Simulation summary

Crystal, Case, Theory, Mean H–Al distance (defect H to 2 Al neighbours) [Å], net μ_spin [Bohr magnetons]
θ-Al₂O₃, "hydrogen interstitial defect (Hᵢ), charge -1, Cs symmetry", DFT-r2SCAN, 1.613, 0